First-principles data

| Crystal | System | Functional | Remark | Energy of the final state relative to the initial state [eV] |
|---|---|---|---|---|
| arsenic dangling bond with two Ga and one In back-bond neighbors near the interface between Al₂O₃ and In₀.₅Ga₀.₅As(110) | 1.0 Å into the In0.5Ga0.5As from interface 1, the upper (110) face of In0.5Ga0.5As against Al2O3, total charge 0, reaction: As• + H2O → As-OH + H | r²SCAN+rVV10 | one path at one site in one model; the released atom ends up bonded, not free; an end point may not be fully relaxed; the path dips below its start; not checked against measurements | 1.13 |
| T4-type C adatom (directly above a second-layer C) with a dangling bond backed by three Si, near SiO₂ on the polar faces of 4H-SiC | 0.5 Å into the amorphous SiO2 from interface 1, the Si face, (0001), of 4H-SiC against SiO2, total charge 0, reaction: C• + HF → C-F + H | r²SCAN+rVV10 | one path at one site in one model; the released atom ends up bonded, not free; an end point may not be fully relaxed; the path dips below its start; not checked against measurements | -0.37 |
| a regular As-As bond near the interface of Al2O3 on As-terminated GaAs(001) | 1.5 Å into the GaAs from interface 2, the lower As-terminated (001) face of GaAs against Al2O3, total charge 0, reaction: among the atoms of As-As + H2, a step that breaks As-As, As-H, As-H, O-Al and Al-H and forms As-H, As-H and As-H | RPBE | one path at one site in one model; not checked against measurements | -0.26 |
| near-interface Ga dangling bond backed by three N, SiO₂ on the polar faces of GaN | 0.7 Å into the GaN from interface 1, the Ga face, (0001), of GaN against SiO2, total charge 0, reaction: Ga• + HCl → Ga-Cl + H | RPBE | one path at one site in one model; the released atom ends up bonded, not free; an end point may not be fully relaxed; the path dips below its start; not checked against measurements | 0.71 |